Ba3RuC3N3 (P63/m)
functional: DFT (r2SCAN)
L* value: 58
CIELAB a*: 0.00
colour coordinate b*: -5
CIELAB chroma: 5

PtHfGe (Pnma)
functional: DFT (r2SCAN)
unsigned quadrupole coupling constant (QCC) of Ge: 25.5 MHz
frequency of the uppermost Ge NQR line: 4.24 MHz

Sn5NiY3 (P-62m), 119Sn nuclear gamma resonance (NGR) spectrum
functional: DFT (r2SCAN)
average isomer shift relative to CaSnO3 or SnO2: 2.09 mm/s

PdSrLi (P4/nmm)
functional: DFT (r2SCAN)
400–700 nm absorption cross section per volume of a sphere in water in the small-particle limit: 27 μm²/μm³
700–1350 nm absorption cross section per volume of a sphere in water in the small-particle limit: 8.5 μm²/μm³

Ba2NiP2O8 (P21/c)
functional: r²SCAN+U
mh* (15° from c): 24 m_0
effective mass of holes in the b direction: 37 m_0

PdCa2Sb (P21/m)
functional: r²SCAN+rVV10
⟨q_Bader⟩(Ca): 1.37 e
⟨q_Bader⟩(Pd): -1.36 e
⟨q_Bader⟩(Sb): -1.38 e

BaCuTe2O6 (C2/c)
functional: DFT (r2SCAN)
effective mass of holes in the b direction: 48 m_0

Ag7Cu2Pd2 (C2/m)
functional: DFT (r2SCAN)
imaginary part of the interband dielectric function at 0.5 eV: 72
imaginary part of the interband dielectric function at 0.75 eV: 38
imaginary part of the interband dielectric function at 1 eV: 17
imaginary part of the interband dielectric function at 1.25 eV: 12
imaginary part of the interband dielectric function at 1.5 eV: 11
imaginary part of the interband dielectric function at 2 eV: 11

TiCaLi2O4 (I-42m)
functional: DFT (r2SCAN)
E(VB) − E(VB−1): 0.25 eV

PtRhGd (Imma)
functional: DFT (r2SCAN)
L* value: 82
CIELAB a*: 0.00
colour coordinate b*: 2
CIELAB chroma: 2

Ni4La2GeP3 (P4mm)
functional: DFT (r2SCAN)
energy width ΔE of the hyperbolic window: 0.00 eV
average interband ε₂ between 800 and 2500 nm: 26

Mo2NbO6 (P42nm)
functional: r²SCAN+U
in-plane electron effective mass m*ab: 2.7 m_0
effective mass of electrons along the crystallographic c axis: 3.8 m_0

CuNiSe4 (P21/c)
functional: hybrid DFT (HSE06)
calculated band gap: 0.00 eV

InCuHf (Cmcm)
functional: DFT (r2SCAN)
ε′(633 nm): 4.5
imaginary permittivity ε″ at 633 nm: 23

ZnAu2La6 (Immm)
functional: DFT (r2SCAN)
occupation n_3d per Zn atom: 9.9
DOS-weighted average of E − EF over occupied Zn 3d states: -7.07 eV

TcBi2CaO6 (P21/c)
functional: DFT (r2SCAN)
hull distance: 49 meV/atom
cohesive energy: 4.80 eV per atom
ρ_calc: 7.92 g/cm³
formation energy per atom including spin-orbit coupling: -1.720 eV per atom